- interstitial H near the interface of Al2O3 on In-terminated InAs(001), 0.1 Å into the amorphous Al2O3 from interface 2, the lower cation-terminated (001) face of InAs against Al2O3, bonded to 1 O at charge +1, bonded to 1 O at charge -1: HISS (remark: one site in one model; one charge is only metastable; includes a wider rearrangement of the stack; the H stays a proton, with its electrons on the stack's own atoms; a charge may be bound only by the small cell; an unsure charge correction; the same calculation in HSE06 missed its lab check) transition level above valence band of InAs (+1/0) 0.95 eV, transition level above valence band of InAs (0/-1) 0.91 eV
- In-for-As substitution near the interface of HfO2 with In-terminated InAs(001), 8.2 Å deep in InAs, measured from interface 1 (upper cation-terminated (001) face of InAs against HfO2), 4 In neighbours: TASK (remark: one site in one model; the same calculation in HSE06 missed its lab check) transition level above valence band of InAs (+1/0) 0.17 eV, transition level above valence band of InAs (0/-1) 0.54 eV